DFT results

Task: estimate the RPBE on rescaled r²SCAN geometries result for the Mg-S pair (Mg on Cu's site and S on Cu's site) in Cu (space group Fm-3m) (108-site supercell, 4.40 Å apart, on lattice sites 4.37 Å apart, sharing 2 host neighbours) (remark: the same calculation in r2SCAN missed its lab check on indium's pairs in Cu and Ag).
Answer: binding energy (positive for attraction) 0.015 eV